rev-vdW-DF2 predicts that PH* on Al-terminated RuAl(100) has a shortest bond from adsorbate P to surface Al of 2.52 Å, a shortest bond from adsorbate P to surface Ru of 2.66 Å, a shortest bond from adsorbate H to surface Al of 1.94 Å and a P-H bond length within the adsorbate of 1.52 Å.
rev-vdW-DF2 predicts that PH3 adsorbed on Al-terminated theta-CuAl2(001) has a shortest bond from adsorbate P to surface Al of 2.54 Å and a longest P-H bond length within the adsorbate of 1.43 Å.
r2SCAN+rVV10 gives PH3 on an a-Al2O3 surface with an OH density of 7.2 nm⁻² (coverage 0.90 per nm², intact) (remark: one small patch, and a learned potential made the glass; the surface is metastable, as it has a lower form) a shortest bond from adsorbate P to surface Al of 2.64 Å and a largest change in P-H bond length on adsorption of -0.008 Å.
rev-vdW-DF2 predicts that P2 adsorbed on the Al/Rh-terminated RhAl(110) surface (remark: an adsorbate's atoms are at most weakly bonded to each other) has a shortest bond from adsorbate P to surface Al of 2.38 Å, a shortest bond from adsorbate P to surface Rh of 2.44 Å and a P-P bond length within the adsorbate of 2.50 Å.
rev-vdW-DF2 predicts that P* on Al-terminated Al3Ti(110) (* = surface-bound atom) has a shortest bond from adsorbate P to surface Al of 2.33 Å and a shortest bond from adsorbate P to surface Ti of 2.48 Å.